Computed values

Formula & Case & Theory & Result \\
\hline
the fifth transition state in the aqueous oxidation of the Ge-Si bond of GeH(OH)2-SiH3 (a cluster model of SiGe) by H2O2 with HF & 3 further explicit waters, etchant at 1 mol/L, its parts already together, multistep oxidation; at this point: Ge-O forms, O-O breaks and 3 H transfers & ωB97M-V/SMD//B3LYP-D4 & Ge-Si Wiberg bond order (bond to the leaving group) 0.15; intrinsic atomic orbital charge on the central Ge 0.68 e; intrinsic atomic orbital charge on the leaving Si 0.95 e; Ge-O Wiberg bond order (forming bond) 0.28 \\
first transition state in the aqueous cleavage of the Ge-Si bond of Ge(SiH3)3-SiH3 (a cluster model of SiGe) by F⁻ with NH4⁺ & 3 further explicit waters, etchant at 1 mol/L, its parts already together, direct path with no adduct; at this point: Ge-F forms, Ge-O forms and Ge-Si breaks & ωB97M-V/SMD//B3LYP-D4 & Ge-Si Wiberg bond order (bond to the leaving group) 0.07; intrinsic atomic orbital charge on the central Ge 0.30 e; intrinsic atomic orbital charge on the leaving Si -0.26 e \\